Compound; Case; Theory; Remark; Activation barrier from the adsorbed reactant [eV]
dissociation of adsorbed Al(CH3)F into adsorbed Al(CH3) and F on Mo(321); -; r²SCAN+rVV10//rev-vdW-DF2; the same calculation in rev-vdW-DF2 missed its lab check; 0.10
the reaction CH3CHC(O)CHCHCHCH* → CH2CHC(O)CHCHCHCH* + H* on Ni(111); -; optB88-vdW//rev-vdW-DF2; "the same calculation in rev-vdW-DF2 missed its lab check; close to its periodic image, so may depend on the cell's size"; 0.64
dissociation of adsorbed CH3CH2CH2C into adsorbed CH3CH2CHC and adsorbed H on the Si-terminated (021) surface of C49-TiSi2 (indexed with a < c < b); -; optB88-vdW//rev-vdW-DF2; the same calculation in rev-vdW-DF2 missed its lab check; 1.03
SiCl2I(a) → SiClI(a) + Cl(a) on the Si-terminated (111) face of CoSi2; -; optB88-vdW//rev-vdW-DF2; the same calculation in rev-vdW-DF2 missed its lab check; 0.34
the reaction CHC* → C2* + H* on N/Ti-terminated TiN(100); -; rev-vdW-DF2; this method missed its lab check; 2.08
dissociation of adsorbed CH3C(O)CHC(CH2)O into adsorbed CH2C(O)CHC(CH2)O and H on Rh(111); -; RPBE//rev-vdW-DF2; -; 0.52
formation of SiI2* and iPr-amd* from SiI2N(C(CH3)(NCH(CH3)2))(CH(CH3)2)* on the CoSi(100) surface terminated by Co and Si atoms; iPr-amd: N,N'-diisopropylacetamidinate; RPBE//rev-vdW-DF2; the barrier may be too low, as DFT didn't follow the whole path; 0.28
reaction SiCl2F* → SiCl2* + F* on Ru/Si-terminated CsCl-type RuSi(110); -; r²SCAN+rVV10//rev-vdW-DF2; the same calculation in rev-vdW-DF2 missed its lab check; 1.24